Compound & Symmetry & System & Functional & Remark & Substitution energy [eV] \\
\hline
Au3Cu13 & No. 38 & Ag_Au defect (next to 2 Au and 10 Cu), 1 in 6 & HSE06 hybrid DFT & - & 0.40 \\
NbCo4Cu & F-43m & Zn substituting for Co, 1 in 16 & MACE-MPA-0 (machine-learned potential) & - & 0.09 \\
wollastonite-type calcium metagermanate & - & Sn_Ge defect (site 2 of 3), 1 in 6 & HSE06 hybrid DFT & - & 1.67 \\
Si3Ge2Sn & Cm & Bi substituting for Sn (next to 4 Ge), 1 in 6 & DFT (PBEsol) & doubtful & 0.86 \\
D03 Fe3Ga & - & Cr_Fe defect (next to 8 Fe), 1 in 24 & DFT (PBEsol) & doubtful & 0.44 \\
wurtzite GaN & P63mc & Mo substituting for Ga, 1 in 18 & r2SCAN meta-GGA & - & 3.76 \\
ScHf2NbO8 & C2 & F substituting for O (4-fold site), 1 in 16 & r2SCAN meta-GGA & - & 0.21 \\
Mg3Cd3S5Se & Pm & Al substituting for Mg (site 3 of 3), 1 in 6 & DFT (PBEsol) & - & 1.95 \\
L10 AuCu & No. 123 & Ag_Au defect, 1 in 16 & r²SCAN+SOC & - & 0.27 \\
TaWS3Se & - & Cl substituting for S (site 1 of 3) in a sheet, 1 in 18 & vdW-DF3-opt1 & doubtful: it includes the strain energy of another functional's geometry & -0.26 \\
P4RuSi4 & No. 1 & As_P defect (site 4 of 4), 1 in 24 & PET-MAD-S 1.6 (machine-learned potential) & - & 0.52 \\
Ge4Si7Sn & No. 8 & In_Ge defect (site 3 of 4), 1 in 12 & AM05 & doubtful: it includes the strain energy of another functional's geometry & 0.89 \\
AuCNb2 & No. 166 & Cd_Au defect, 1 in 7 & r²SCAN+D3(BJ)-ATM & - & 0.40 \\
CdCu2GeTe4 & No. 121 & In_Cd defect, 1 in 5 & r²SCAN+SOC & doubtful: it includes the strain energy of another functional's geometry & 0.32 \\
AsGa5InN5 & No. 8 & Sn_Ga defect (site 2 of 5), 1 in 15 & r2SCAN meta-GGA & - & 1.91 \\
CdAs2 (cadmium diarsenide) & No. 98 & Mn_Cd defect, 1 in 16 & r²SCAN+rVV10 & doubtful: it includes the strain energy of another functional's geometry & 0.02 \\